First-principles data

When the band of the O-H stretch of hydrogen-bonded OH bonded to Si (the lower in wavenumber of 2 such; one mode per cell) at the reacting site after the step O-H* + SiMe3(NMe2) → O-SiMe3* + HNMe2 on α-quartz SiO2(0001) with 9.7 geminal silanols per nm² (1.4 nm² cell) is calculated with rev-vdW-DF2 (remark: the product may have lower forms), the avg. bond length (stretching bonds) is 0.998 Å.